DFT results

* 1T-HfS$_{2}$ (P-3m1, no. 164), (0001) plane strained biaxially by +1.5%: MACE-MPA-0+D3(BJ) (machine-learned potential) lowest zone-center optical phonon frequency (negative if imaginary) 165.7 cm-1
* w-BN (P6$_{3}$mc, no. 186), biaxially strained by +2% in the (10-10) plane, cell otherwise fixed: GGA-PBE lowest zone-center optical phonon frequency (negative if imaginary) 465.8 cm-1
* Ir$_{2}$NiCuAl$_{4}$ (Cmmm, no. 65): DFT-LDA lowest zone-center optical phonon frequency (negative if imaginary) 82.25 cm-1
* L12 Cu$_{3}$Ag (Pm-3m, no. 221), (001) plane strained biaxially by -1%: GGA-PBEsol lowest zone-center optical phonon frequency (negative if imaginary) 129.7 cm-1